Calculated properties

DFT (PBEsol) run on non-centrosymmetric orthorhombic ZrO2 (Pca2_1) with a cation-site Y fraction of 12.5%, a compensating O-site vacancy fraction of 3.12% and the dopants filling neighbouring cation sheets one at a time perpendicular to the a direction, stress-free, Zr28Y4O62 cell, uniform polarization reversal with oxygen crossing the cation planes, through Pbcm (remark: the same calculation in r2SCAN+rVV10 missed its lab check; the polar phase is strongly distorted; includes an atom's hop to another site; real films switch at far lower fields) finished: intrinsic coercive field from the path's steepest slope (forward) = 18.1 MV/cm, intrinsic coercive field from the path's steepest slope (backward) = 16.2 MV/cm
DFT (PBEsol) run on ZrO2:Mg (Pca2₁, 6.25% cation-site substitution, 3.12% of O sites vacant for charge balance), stress-free, one quasi-random Zr30Mg2O62 cell, uniform polarization reversal through the tetragonal structure (remark: the same calculation in r2SCAN+rVV10 missed its lab check; real films switch at far lower fields) finished: intrinsic coercive field from the path's steepest slope (forward) = 5.4 MV/cm, intrinsic coercive field from the path's steepest slope (backward) = 4.7 MV/cm
DFT-LDA run on ferroelectric orthorhombic phase of HfO2 with 6.25% Ce on cation sites, the dopants filling neighbouring cation layers perpendicular to [010] one after another, stress-free, Hf30Ce2O64 cell, uniform polarization reversal through the tetragonal structure (remark: the same calculation in r2SCAN+rVV10 missed its lab check; real films switch at far lower fields) finished: intrinsic coercive field from the path's steepest slope (forward) = 17.0 MV/cm, intrinsic coercive field from the path's steepest slope (backward) = 17.0 MV/cm
r²SCAN+rVV10 run on Pca2₁ HfO2, (001) film at -3% biaxial strain, uniform polarization reversal with the polar and spacer layers swapping roles (remark: this method missed its lab check; real films switch at far lower fields) finished: intrinsic coercive field from the path's steepest slope (forward) = 22.3 MV/cm, intrinsic coercive field from the path's steepest slope (backward) = 22.4 MV/cm
DFT (r2SCAN) run on wurtzite GaN with Lu on 33.3% of the cation sites, stress-free, one quasi-random Ga32Lu16N48 cell, uniform polarization reversal through the layered hexagonal structure (remark: the same calculation in r2SCAN+rVV10 missed its lab check; real films switch at far lower fields) finished: intrinsic coercive field from the path's steepest slope (forward) = 22.5 MV/cm, intrinsic coercive field from the path's steepest slope (backward) = 22.5 MV/cm
r²SCAN+rVV10 run on ZrO2:Ca (Pca2₁, 3.12% cation-site substitution, 1.56% of O sites vacant for charge balance), (111) film at -3% biaxial strain, one quasi-random Zr31CaO63 cell, uniform polarization reversal with oxygen crossing the cation planes, through Pbcm (remark: this method missed its lab check; real films switch at far lower fields) finished: intrinsic coercive field from the path's steepest slope (forward) = 12.2 MV/cm, intrinsic coercive field from the path's steepest slope (backward) = 14.1 MV/cm
DFT-LDA run on wurtzite AlN with Ca on 12.5% of the cation sites and Zr on 12.5% of the cation sites, stress-free, one quasi-random Al36Ca6Zr6N48 cell, uniform polarization reversal through the layered hexagonal structure (remark: the same calculation in r2SCAN+rVV10 missed its lab check; real films switch at far lower fields) finished: intrinsic coercive field from the path's steepest slope (forward) = 17.1 MV/cm, intrinsic coercive field from the path's steepest slope (backward) = 15.7 MV/cm
r²SCAN+rVV10 run on polar orthorhombic ZrO2 (space group 29) with a cation-site Ti fraction of 25%, stress-free, one quasi-random Zr24Ti8O64 cell, uniform polarization reversal with the polar and spacer layers swapping roles (remark: this method missed its lab check; real films switch at far lower fields) finished: intrinsic coercive field from the path's steepest slope (forward) = 3.7 MV/cm, intrinsic coercive field from the path's steepest slope (backward) = 8.4 MV/cm
DFT (PBEsol) run on polar orthorhombic (Pca21) ZrO2 with La on 3.12% of the cation sites, Al on 3.12% of the cation sites and compensating vacancies on 1.56% of the O sites, stress-free, one quasi-random Zr30LaAlO63 cell, uniform polarization reversal through the tetragonal structure (remark: the same calculation in r2SCAN+rVV10 missed its lab check; real films switch at far lower fields) finished: intrinsic coercive field from the path's steepest slope (forward) = 8.1 MV/cm, intrinsic coercive field from the path's steepest slope (backward) = 5.7 MV/cm
DFT-LDA run on polar orthorhombic ZrO2 (space group 29) with a cation-site Ti fraction of 12.5%, stress-free, one quasi-random Zr28Ti4O64 cell, uniform polarization reversal through the tetragonal structure (remark: the same calculation in r2SCAN+rVV10 missed its lab check; real films switch at far lower fields) finished: intrinsic coercive field from the path's steepest slope (forward) = 9.0 MV/cm, intrinsic coercive field from the path's steepest slope (backward) = 11.7 MV/cm
DFT-LDA run on polar orthorhombic (Pca21) HfO2 with Zr on 25% of the cation sites, stress-free, one quasi-random Hf24Zr8O64 cell, uniform polarization reversal through the tetragonal structure (remark: the same calculation in r2SCAN+rVV10 missed its lab check; real films switch at far lower fields) finished: intrinsic coercive field from the path's steepest slope (forward) = 17.1 MV/cm, intrinsic coercive field from the path's steepest slope (backward) = 17.0 MV/cm
r²SCAN+rVV10 run on wurtzite AlN co-doped with Mg (8.33% of cation sites) and Ta (4.17% of cation sites), stress-free, one quasi-random Al42Mg4Ta2N48 cell, uniform polarization reversal through the layered hexagonal structure (remark: this method missed its lab check; real films switch at far lower fields) finished: intrinsic coercive field from the path's steepest slope (forward) = 24.1 MV/cm, intrinsic coercive field from the path's steepest slope (backward) = 24.6 MV/cm
r²SCAN+rVV10 run on polar orthorhombic (Pca21) Hf0.5Zr0.5O2 with Ge on 6.25% of the cation sites, (001) film at -1% biaxial strain, one quasi-random Hf15Zr15Ge2O64 cell, uniform polarization reversal through the tetragonal structure (remark: this method missed its lab check; real films switch at far lower fields) finished: intrinsic coercive field from the path's steepest slope (forward) = 8.7 MV/cm, intrinsic coercive field from the path's steepest slope (backward) = 10.5 MV/cm
DFT (PBEsol) run on ZrO2:Sb (Pca2₁, 12.5% cation-site substitution, 3.12% of O sites vacant for charge balance), stress-free, one quasi-random Zr28Sb4O62 cell, uniform polarization reversal with oxygen crossing the cation planes, through Pbcm (remark: the same calculation in r2SCAN+rVV10 missed its lab check; real films switch at far lower fields) finished: intrinsic coercive field from the path's steepest slope (forward) = 13.9 MV/cm, intrinsic coercive field from the path's steepest slope (backward) = 12.7 MV/cm
DFT (r2SCAN) run on polar o-HfO2 co-doped with cation-site Nb (12.5%) and anion-site N (6.25%), stress-free, one quasi-random Hf28Nb4O60N4 cell, uniform polarization reversal with the polar and spacer layers swapping roles (remark: the same calculation in r2SCAN+rVV10 missed its lab check; real films switch at far lower fields) finished: intrinsic coercive field from the path's steepest slope (forward) = 17.4 MV/cm, intrinsic coercive field from the path's steepest slope (backward) = 16.3 MV/cm
DFT-LDA run on polar orthorhombic (Pca21) Hf0.5Zr0.5O2 with Ca on 3.12% of the cation sites and compensating vacancies on 1.56% of the O sites, (111) film at +1% biaxial strain, one quasi-random Zr16Hf15CaO63 cell, uniform polarization reversal through the tetragonal structure (remark: the same calculation in r2SCAN+rVV10 missed its lab check; real films switch at far lower fields) finished: intrinsic coercive field from the path's steepest slope (forward) = 9.3 MV/cm, intrinsic coercive field from the path's steepest slope (backward) = 7.2 MV/cm
DFT-LDA run on polar orthorhombic (Pca21) HfO2 with Cd on 9.38% of the cation sites and compensating vacancies on 4.69% of the O sites, stress-free, one quasi-random Hf29Cd3O61 cell, uniform polarization reversal with oxygen crossing the cation planes, through Pbcm (remark: the same calculation in r2SCAN+rVV10 missed its lab check; includes an atom's hop to another site; real films switch at far lower fields) finished: intrinsic coercive field from the path's steepest slope (forward) = 18.4 MV/cm, intrinsic coercive field from the path's steepest slope (backward) = 22.7 MV/cm
DFT-LDA run on polar orthorhombic (Pca21) Hf0.5Zr0.5O2 with La on 6.25% of the cation sites, Ge on 3.12% of the cation sites and compensating vacancies on 1.56% of the O sites, stress-free, one quasi-random Zr15Hf14La2GeO63 cell, uniform polarization reversal with oxygen crossing the cation planes, through Pbcm (remark: the same calculation in r2SCAN+rVV10 missed its lab check; real films switch at far lower fields) finished: intrinsic coercive field from the path's steepest slope (forward) = 12.5 MV/cm, intrinsic coercive field from the path's steepest slope (backward) = 18.1 MV/cm
DFT (r2SCAN) run on Hf0.5Zr0.5O2:Y (Pca2₁, 6.25% cation-site substitution, 1.56% of O sites vacant for charge balance), (001) film at -3% biaxial strain, one quasi-random Hf15Zr15Y2O63 cell, uniform polarization reversal with oxygen crossing the cation planes, through Pbcm (remark: the same calculation in r2SCAN+rVV10 missed its lab check; real films switch at far lower fields) finished: intrinsic coercive field from the path's steepest slope (forward) = 18.1 MV/cm, intrinsic coercive field from the path's steepest slope (backward) = 16.7 MV/cm
r²SCAN+rVV10 run on polar orthorhombic ZrO2 (space group 29) with a cation-site Ti fraction of 6.25%, (111) film at -3% biaxial strain, one quasi-random Zr30Ti2O64 cell, uniform polarization reversal through the tetragonal structure (remark: this method missed its lab check; real films switch at far lower fields) finished: intrinsic coercive field from the path's steepest slope (forward) = 6.9 MV/cm, intrinsic coercive field from the path's steepest slope (backward) = 10.3 MV/cm
r²SCAN+rVV10 run on HfO2:B (Pca2₁, 6.25% cation-site substitution, 1.56% of O sites vacant for charge balance), stress-free, one quasi-random Hf30B2O63 cell, uniform polarization reversal with the polar and spacer layers swapping roles (remark: this method missed its lab check; another path to the same state is lower; real films switch at far lower fields) finished: intrinsic coercive field from the path's steepest slope (forward) = 15.4 MV/cm, intrinsic coercive field from the path's steepest slope (backward) = 3.4 MV/cm
DFT (PBEsol) run on polar orthorhombic HfO2 (space group 29) with a cation-site Si fraction of 6.25%, stress-free, one quasi-random Hf30Si2O64 cell, uniform polarization reversal with oxygen crossing the cation planes, through Pbcm (remark: the same calculation in r2SCAN+rVV10 missed its lab check; real films switch at far lower fields) finished: intrinsic coercive field from the path's steepest slope (forward) = 20.8 MV/cm, intrinsic coercive field from the path's steepest slope (backward) = 20.7 MV/cm
DFT (PBEsol) run on In- and Ta-codoped o-ZrO2 (Pca2₁), In at 6.25% and Ta at 6.25% of the cation sublattice, stress-free, one quasi-random Zr28In2Ta2O64 cell, uniform polarization reversal with oxygen crossing the cation planes, through Pbcm (remark: the same calculation in r2SCAN+rVV10 missed its lab check; real films switch at far lower fields) finished: intrinsic coercive field from the path's steepest slope (forward) = 14.5 MV/cm, intrinsic coercive field from the path's steepest slope (backward) = 14.3 MV/cm
DFT-LDA run on polar orthorhombic (Pca21) HfO2 with Sc on 3.12% of the cation sites and Nb on 3.12% of the cation sites, stress-free, one quasi-random Hf30ScNbO64 cell, uniform polarization reversal with oxygen crossing the cation planes, through Pbcm (remark: the same calculation in r2SCAN+rVV10 missed its lab check; real films switch at far lower fields) finished: intrinsic coercive field from the path's steepest slope (forward) = 18.0 MV/cm, intrinsic coercive field from the path's steepest slope (backward) = 18.1 MV/cm